Task: estimate the r2SCAN result for NiFe$_{3}$P$_{2}$ in Pmn2$_{1}$.
Answer: magnetic moment 0.70 μB per atom

Q: What does PBE give for the (100) surface of LaMnFeGe2 in I-4m2 (8.2 Å film)?
A: The magnetic moment is 0.79 μB per atom.